Computed values

1. ordered Ba₀.₅Sr₀.₅CO₃ (#15), 300 K: r2SCAN meta-GGA phonon thermal conductivity along the a axis 1.5 W/(m K), κ_lat (b axis) 1.6 W/(m K), lattice thermal conductivity along the c axis 1.4 W/(m K)
2. Fe₃Pt intermetallic (#71): r2SCAN meta-GGA Ranganathan–Ostoja-Starzewski anisotropy index 1.7
3. KAu(NO₃)₄ (#14): r2SCAN meta-GGA electric field gradient V_zz at Au 5.66 ×10²¹ V/m², asymmetry parameter η of the Au EFG tensor 0.22
4. CoSb3 (Im-3): vdW-DF2 heat of formation -0.01 eV/atom; vs experiment: formation enthalpy -67 kJ/mol (skutterudite)